DFT results

When a sheet of WReS4 (+1% uniaxial strain in its plane, at right angles to a shortest lattice vector) is calculated with SevenNet-0 (machine-learned potential), the E_strain is 0.633 meV per atom and the uniaxial stress as force per unit width (positive for tension) is 0.677 N/m. When rhombohedral ordered In0.4Ga0.6P [R3m] is calculated with LDA, the electron effective mass is 0.10 mₑ.